DFT results

When the initial uptake of bis(ethylbenzene)molybdenum after the inhibitor (dimethylamino)trimethylsilane (100 Pa; a full layer wherever it stays) on bare W(110) versus amorphous Si3N4 with 4.3 NH2 and 4.3 NH per nm² (at 10 Pa precursor) is calculated with transition-state theory on r2SCAN+rVV10 (no better than guessing on published processes) (remark: this method missed its lab check on sticking probabilities; first steps on ideal surfaces, not a film's selectivity; one patch of a glass that a learned potential made; the slab has a lower form; this approach missed its lab check on selectivity; uptake on Si3N4 is rough; uptake on W(110) is rough), the lg of the substrate-to-substrate uptake rate ratio, W(110) divided by Si3N4, T = 150 °C is 10.0, the lg of the substrate-to-substrate uptake rate ratio, W(110) divided by Si3N4, T = 250 °C is 8.1 and the lg of the substrate-to-substrate uptake rate ratio, W(110) divided by Si3N4, T = 350 °C is 6.8.